Within r2SCAN+rVV10, the reaction Si2H6(g) → SiH3* + SiH3* (dissociative adsorption) at two bonded surface atoms (bare Ge and bare Ge) on H-terminated Ge(110) except at the reaction site (1.36 nm² simulation cell) (remark: not checked against measurements) is found to have a precursor-state adsorption energy before reaction (negative = bound) of -0.39 eV and an energy of reaction, from isolated reactants to product of -1.99 eV. Within r2SCAN ΔSCF on r2SCAN+rVV10 geometries, a surface Cu atom (bonded to 9 Cu, and to Cl and Ta of the adsorbate; 0.1 Å above the adsorbate-free surface's top heavy atom) beside intact adsorbed TaCl5 on bare Cu(111) (coverage 1.14 per nm²) (remark: its lab check passed, but had no case like this) is found to have a binding energy of the Cu 2p3/2 photoemission line (zero at the Fermi level, calibrated using one measured line) of 932.79 eV, a Cu 2p3/2 binding energy shift relative to the substrate peak of -0.01 eV, an initial-state term of ΔEB(Cu 2p3/2) relative to the substrate line of 0.01 eV and a final-state contribution to the Cu 2p3/2 core-level shift relative to the substrate peak of -0.02 eV. Within r2SCAN+rVV10, the reaction Hf(NMe2)4* → Hf vacancy + Hf(NMe2)4(g) at a top Hf atom (originally bonded to 4 O and 3 Cl) on Cl-terminated m-HfO2(-111) (9.2 Cl nm⁻²) (in-plane supercell area: 1.31 nm2) (remark: not checked against measurements; a state may be metastable; includes the strain of a crowded layer; may include a rearrangement of the surface) is found to have an energy required for desorption of the etch product of 1.02 eV. the gas-phase reaction HfF3Cl → HfF3 + Cl was studied in a collision-limit estimate on CCSD(T)//PBE0-D3(BJ) (remark: not checked against measurements), where its log10 of the upper limit to the high-pressure-limit rate constant (s⁻¹) at 200 °C equals -39.5, its log10 of the upper limit to the high-pressure-limit rate constant (s⁻¹) at 300 °C equals -29.8 and its log10 of the upper limit to the high-pressure-limit rate constant (s⁻¹) at 400 °C equals -22.9. An O atom (bonded to 1 In, 1 Ga and 2 Zn at 1.87 to 2.17 Å) in amorphous In-Ga-Zn oxide (In:Ga:Zn = 3:1:2) (defect-free, quenched sample 3) was studied in r2SCAN (remark: such values missed their lab check; a learned potential made the glass), where its C_Q(¹⁷O) equals 2.45 MHz and its electric field gradient asymmetry parameter equals 0.86. Within RPBE//rev-vdW-DF2, atomic Al adsorbed on Al/Ni-terminated NiAl(110) precovered with 12.2 Al per nm² (periodic surface cell of 1.64 square nanometres) (remark: the same calculation in rev-vdW-DF2 missed its lab check on clean surfaces; the surface itself rearranges; the clean surface's cell may differ in width) is found to have a shift in adsorption energy vs. the clean surface (positive if weaker) of -0.58 eV. Within RPBE, substitutional Pt on the Ti site in rock-salt TiC (space group #225) (remark: not checked against measurements) is found to have a diagonal component of the isotropic elastic dipole tensor, P11 = P22 = P33 (positive for lattice expansion) of 1.8 eV. the gas-phase reaction InMe2(tBu) → InHMe2 + Me2C=CH2 was studied in transition-state theory on ωB97M-V//PBE0-D3(BJ) (remark: not checked against measurements), where its lg(k∞/s⁻¹) at T = 200 °C equals -5.6, its lg(k∞/s⁻¹) at T = 300 °C equals -2.5 and its lg(k∞/s⁻¹) at T = 400 °C equals -0.3.